Simulation summary

low-density amorphous SiO<sub>2</sub>, one CH4 molecule / transition-state theory on r²SCAN on r²SCAN+rVV10 geometries (remark: not checked against measurements; the glass is a bond-switching model; uncertain by an order of magnitude or more; a real film may be far more permeable) / log10 of the permeability coefficient in mol/(m·s·Pa) at infinite dilution and 25 °C, median over 5 simulation cells -21.0 / log10 of the permeability coefficient in mol/(m·s·Pa) at infinite dilution and 200 °C, median over 5 simulation cells -18.5 / log10 of the permeability coefficient in mol/(m·s·Pa) at infinite dilution and 400 °C, median over 5 simulation cells -17.1 / log10 of the permeability coefficient in mol/(m·s·Pa) at infinite dilution and 900 °C, median over 5 simulation cells -15.6